Computed values

Compound & Symmetry & System & Functional & Calculated maximum bandgap in the neighbourhood of the Fermi energy [eV] & Calculated energy gap between occupied and unoccupied states [eV] \\
\hline
Sr$_2$ScNbO$_6$ & C2/m & O-site Cl (5-fold site), 1 out of 24 & HSE06 & 4.370 & 0.000 \\